DFT results

semseyite (Pb9Sb8S21) by HSE06 => minimum first-shell coordination distance d_min of S 2.393 Å, maximum first-shell bond length around sulfur 3.278 Å
ordered PbS0.4Se0.4Te0.2 [C2/m] by HSE06 => minimum first-shell coordination distance d_min of S 2.904 Å, maximum first-shell bond length around sulfur 3.107 Å
PS3F [Pc] by HSE06+D3 => minimum first-shell coordination distance d_min of S 1.888 Å, maximum first-shell bond length around sulfur 2.113 Å
TiPt2S2Se4 [Cm] by HSE06+D3 => minimum first-shell coordination distance d_min of S 2.314 Å, maximum first-shell bond length around sulfur 2.463 Å
Hf3SSe3Te2 [Cm] by r2SCAN+rVV10 => minimum first-shell coordination distance d_min of S 2.531 Å, maximum first-shell bond length around sulfur 2.547 Å
ordered Ag2FeSnSe3.5S0.5 [Pm] by r2SCAN => minimum first-shell coordination distance d_min of S 2.320 Å, maximum first-shell bond length around sulfur 2.540 Å
TaSn2S2Se4 [C2/m] by r2SCAN+D3(BJ) => minimum first-shell coordination distance d_min of S 2.560 Å, maximum first-shell bond length around sulfur 2.610 Å
C4H8N2S2 [C2/c] by HSE06+D3 => minimum first-shell coordination distance d_min of S 1.801 Å, maximum first-shell bond length around sulfur 1.846 Å